DFT results

compound & symmetry & system & functional & result & expt. \\
\hline
In3GaN4 (indium gallium nitride) & P-43m, cubic & - & r2SCAN & shear modulus (Hill average) 65.40 GPa; Young's modulus (Hill average) 171.6 GPa; energy of mixing from InN and GaN in the F-43m structure 33.26 meV/atom; Poisson's ratio (Hill average) 0.312; Vickers hardness (empirical estimate) 9.875 GPa; longitudinal speed of sound in a polycrystal 5.947 km/s & - \\
Mg5ZnO6 & P31m & neutral Mg vacancy (site 2 of 2), 36-atom cell & r2SCAN & mean outward shift of the defect site's first shell of neighbours 0.237 Å; largest shift of a host atom 0.275 Å & - \\
wurtzite BeSe & - & (11-20) slab, t_film = 7.3 Å & rSCAN & computed band gap 3.69 eV & bulk BeSe (adamantine, F-43m): band gap = 4.3 eV (300 K) \\
Ni2GeSi & Pmc2_1, orthorhombic & (010) slab, t_film = 5.7 Å & PBE & mean distance to the nearest neighbour 2.286 Å; distance between the film's outermost nuclei 4.297 Å; shortest distance between two atoms 2.237 Å & - \\